Calculated properties

Within DFT-PBEsol, neutral antisite Pt on the In sublattice in Pt6AuIn in P4/mmm (32-atom simulation cell) is found to have a density of states within about 0.4 eV of the Fermi energy of 0.940 states/eV per atom.
Within DFT (LDA), Al4NPAs2 in Pmm2 is found to have a density of states within about 0.4 eV of the Fermi energy of 0.047 states/eV per atom.
Within mBEEF, a Si atom occupying an Al lattice site in Hf2Al in I4/mcm (with 12.5% silicon) is found to have a density of states within about 0.4 eV of the Fermi energy of 0.962 states/eV per atom.
A neutral vacancy on the O sublattice (3-fold site) in BaScP2O8 in P-3m1 (36-atom simulation cell) was studied in DFT-r2SCAN, where its density of states within about 0.4 eV of the Fermi energy equals 0.541 states/eV per atom.
Within BEEF-vdW, BaIrO3 in P63mc is found to have a density of states within about 0.4 eV of the Fermi energy of 0.495 states/eV per atom.
Neutral antisite Ca on the Mg sublattice in CaMgSn6 in P4/mmm (32-atom simulation cell) was studied in DFT-r2SCAN, where its density of states within about 0.4 eV of the Fermi energy equals 0.410 states/eV per atom.
LiSr2RuO6 in Fm-3m was studied in DFT-PBEsol, where its density of states within about 0.4 eV of the Fermi energy equals 0.469 states/eV per atom.
A neutral vacancy on the Al sublattice in LaScAl2 in Fm-3m (64-atom simulation cell) was studied in DFT-PBEsol, where its density of states within about 0.4 eV of the Fermi energy equals 0.577 states/eV per atom.
Hf2Ga5 in P4/mbm was studied in DFT-PBEsol, where its density of states within about 0.4 eV of the Fermi energy equals 0.486 states/eV per atom, its elastic stiffness coefficient c11 equals 161.9 GPa, its elastic stiffness coefficient c12 equals 37.46 GPa, its elastic stiffness coefficient c13 equals 81.49 GPa, its elastic stiffness coefficient c33 equals 179.9 GPa and its elastic stiffness coefficient c44 equals 88.26 GPa.
Within HISS, a neutral vacancy on the Pt sublattice (next to 2 Mg, 8 Pt and 2 Sn) in MgPt6Sn in P4/mmm (32-atom simulation cell) is found to have a density of states within about 0.4 eV of the Fermi energy of 0.420 states/eV per atom.
Within optB88-vdW, a Zn atom occupying a Ta lattice site in TaS2 in R-3m (with 12.5% zinc) (remark: doubtful) is found to have a density of states within about 0.4 eV of the Fermi energy of 0.379 states/eV per atom.
Within optPBE-vdW, Al substituting for Co in Mn2CoB2 in Cmmm (1 in 6) is found to have a density of states within about 0.4 eV of the Fermi energy of 0.758 states/eV per atom, a spin polarization near the Fermi level of -13.44 %, a net spin magnetization integrated over the cell of 30.79 μB and a maximum spin magnetic moment on a single atom of 2.202 μB.
Within DFT-r2SCAN, a Co atom occupying a Pt lattice site in NbPtSi in Pnma (with 12.5% cobalt) is found to have a density of states within about 0.4 eV of the Fermi energy of 0.525 states/eV per atom.
An Al atom occupying a Zn lattice site in AgZn2Ga in P4/mmm (1/16 substitution) was studied in DFT-HSE06 (remark: doubtful: the k-mesh, or the interpolation on it, may be too coarse), where its density of states within about 0.4 eV of the Fermi energy equals 0.245 states/eV per atom.
Within TPSS, HfTaC2 in R-3m is found to have a density of states within about 0.4 eV of the Fermi energy of 0.269 states/eV per atom.
Within WC, Zr substituting for La in LaPd in Pnma (25% Zr) is found to have a density of states within about 0.4 eV of the Fermi energy of 0.789 states/eV per atom.
W substituting for Mo (14-fold site) in Mo3Cr in P4/mmm (1 in 24) was studied in DFT-PBEsol, where its density of states within about 0.4 eV of the Fermi energy equals 0.743 states/eV per atom.
An O atom occupying a B lattice site in CaPt3B in P4mm (1/8 substitution) was studied in DFT-PBEsol, where its density of states within about 0.4 eV of the Fermi energy equals 0.375 states/eV per atom.
P substituting for N (site 2 of 4) in Ti2W5C3N4 in P3m1 (25% P) was studied in r²SCAN+SOC, where its density of states within about 0.4 eV of the Fermi energy equals 0.363 states/eV per atom.
Within r²SCAN+SOC, Zr4Ti2NbN7 in R-3m is found to have a density of states within about 0.4 eV of the Fermi energy of 0.382 states/eV per atom.
An In atom occupying a Zn lattice site in Ti2PdZn in F-43m (1/8 substitution) was studied in SOGGA, where its density of states within about 0.4 eV of the Fermi energy equals 0.867 states/eV per atom, its spin polarization near the Fermi level equals 71.36 %, its net spin magnetization integrated over the cell equals 17.11 μB and its maximum spin magnetic moment on a single atom equals 1.076 μB.
A Co atom occupying a Fe lattice site in RuFeSi in Cmcm (with 12.5% cobalt) was studied in DFT-PBEsol, where its density of states within about 0.4 eV of the Fermi energy equals 0.906 states/eV per atom, its spin polarization near the Fermi level equals -21.36 %, its net spin magnetization integrated over the cell equals 15.55 μB and its maximum spin magnetic moment on a single atom equals 1.865 μB.
Within r²SCAN+rVV10, a Zn atom occupying an Al lattice site (6-fold site) in Y3Ag2Al7 in C2/m (1/21 substitution) is found to have a density of states within about 0.4 eV of the Fermi energy of 0.363 states/eV per atom.
Within AM05, a Co atom occupying a Fe lattice site in Zr2Nb3Fe in R-3m (1/4 substitution) is found to have a density of states within about 0.4 eV of the Fermi energy of 0.975 states/eV per atom.
A Na atom occupying a Pb lattice site in PbO2 in Pnma (1/8 substitution) was studied in r²SCAN+SOC, where its density of states within about 0.4 eV of the Fermi energy equals 0.926 states/eV per atom.
Within DFT (LDA), a Zn atom occupying a Ni lattice site in TiNiGe in P-62m (with 11.1% zinc) (remark: doubtful: the average over energy may be far from the value at the Fermi level itself, and can even change the other way) is found to have a density of states within about 0.4 eV of the Fermi energy of 0.711 states/eV per atom.
Within GAM, an In atom occupying a Mg lattice site in MgMoRh2 in P4/mmm (1/8 substitution) is found to have a density of states within about 0.4 eV of the Fermi energy of 0.702 states/eV per atom.
Within DFT-r2SCAN, a neutral Hf-on-Ag antisite in HfRh2Ag in P4/mmm (32-atom cell) (remark: doubtful) is found to have a density of states within about 0.4 eV of the Fermi energy of 0.425 states/eV per atom.
A neutral Mn-on-Rh antisite in TaMnIrRh in I-4m2 (32-atom cell) was studied in DFT-PBEsol, where its density of states within about 0.4 eV of the Fermi energy equals 0.887 states/eV per atom, its spin polarization near the Fermi level equals -3.99 %, its net spin magnetization integrated over the cell equals 1.942 μB and its maximum spin magnetic moment on a single atom equals 2.760 μB.
Within DFT-PBEsol, a neutral vacancy on the Pt sublattice in Ba2IrPtGe in P4/nmm (30-atom simulation cell) is found to have a density of states within about 0.4 eV of the Fermi energy of 0.457 states/eV per atom.
Neutral antisite Co on the Ti sublattice in TiCrCo2 in P4/mmm (32-atom simulation cell) was studied in r²SCAN+rVV10 (remark: doubtful), where its density of states within about 0.4 eV of the Fermi energy equals 0.461 states/eV per atom, its spin polarization near the Fermi level equals 50.67 %, its net spin magnetization integrated over the cell equals 37.22 μB and its maximum spin magnetic moment on a single atom equals 2.467 μB.
Within DFT-PBEsol, a neutral vacancy on the Al sublattice (next to 8 Rh) in Rh3CuAl4 in Pmmm (32-atom simulation cell) is found to have a density of states within about 0.4 eV of the Fermi energy of 0.384 states/eV per atom.